Computed values

bare Pt(111) versus amorphous SiO2 with 4.1 OH per nm², initial uptake of (cyclopentadienyl)tris(dimethylamido)hafnium with no inhibitor, precursor at 10 Pa by transition-state theory on r2SCAN+rVV10 (no better than guessing on published processes) (remark: this method missed its lab check on sticking probabilities; first steps on ideal surfaces, not a film's selectivity; one patch of a glass that a learned potential made; the slab has a lower form; this approach missed its lab check on selectivity; uptake on Pt(111) may be too high) => log10[uptake rate on Pt(111) / uptake rate on SiO2] at 150 °C 0.0, log10[uptake rate on Pt(111) / uptake rate on SiO2] at 250 °C 0.0, log10[uptake rate on Pt(111) / uptake rate on SiO2] at 350 °C 0.0